Simulation summary

## C54 TiGe2 (Fddd), (010) surface, 8.5 Å film
PBE results
surface energy: 1.2 J/m^2